First-principles data

harmonic transition-state theory on rev-vdW-DF2 predicts that the elementary step CH2C(CH2)O* + O* → CH2C(CH)O* + OH* on Ru(10-15) (remark: this method missed its lab check on barriers) has a log10 of the forward reaction rate per site in s⁻¹ at unit coverages and 200 °C of -3.2, a log10 of the forward reaction rate per site in s⁻¹ at unit coverages and 300 °C of -0.4, a log10 of the forward reaction rate per site in s⁻¹ at unit coverages and 400 °C of 1.7 and a log10 kb (s⁻¹ per site, unit coverages) at 300 °C of 0.5.